DFT results

With HSE06@PBE, we obtain for Ge2STe (space group Cm) a calculated energy band gap of 0.94 eV.
With PBE+D3(BJ), we obtain for defect stannite ZnGa2S4(101) surface (13.9 Å thick layer) a calculated smallest valence-to-conduction band gap at the same k-point of 2.130 eV.
Calculations on InGaS2 (space group P-3m1) with PBE+D3(BJ) yield a unit-cell parameter a of 3.728 angstrom, a c-axis length of 31.70 angstrom, a volumetric mass density of 4.328 g cm⁻³, a ⟨d_NN⟩ of 2.445 angstrom and a mean interlayer distance of 7.924 angstrom.
With PBEsol, we obtain for a (001) slab of MoSi2 (approx. thickness 8 Å, As instead of the outermost Si) a density of electronic states g(E) within roughly 0.2 eV on either side of the Fermi level of 0.699 states/eV per atom.
With SevenNet-l3i5 (machine-learned potential), we obtain for the (100) surface of Ba2CuO3 (space group Immm) (7.6 Å film) a surface formation energy of 0.85 J/m².
With PBE, we obtain for stishovite (SiO2) a unit-cell parameter a of 4.249 angstrom and a c-axis length of 2.704 angstrom. As measured, it has a = 4.179, c = 2.665 Å (stishovite, 298 K, X-ray diffraction).
Calculations on CdZnSeTe(11-20) surface (space group R3m) (6.5 Å thick layer) with PET-OMAD-S (machine-learned potential) yield a surface formation energy of 0.34 J/m².
With PBE, we obtain for MgCd2Te3(11-20) surface (space group P3m1) (4.7 Å thick layer) a valence band maximum below the vacuum level of 5.59 eV.
Calculations on Ti2FeCo (space group P4/mmm) with PBEsol yield a density of electronic states g(E) within roughly 0.4 eV on either side of the Fermi level of 0.779 states/eV per atom, a spin polarization near the Fermi level of 24.14 %, a largest atomic spin magnetic moment of 0.650 Bohr magnetons and a ΔH_mix relative to TiFe (Pm-3m) and TiCo (Pm-3m) of 4.203 meV per atom.
Calculations on YSc2Al3N6 (space group Cm) with PBE yield a unit-cell parameter a of 16.38 angstrom, a b-axis length of 3.141 angstrom and a c-axis length of 5.389 angstrom.
Calculations on CsO3Cl(100) surface (space group Pmn21) (6.6 Å thick layer) with HSE06@PBE yield a calculated energy band gap of 6.54 eV.
With PBEsol, we obtain for In5P3As2(11-20) surface (space group R3m) (6.3 Å thick layer) a valence band maximum below the vacuum level of 5.09 eV.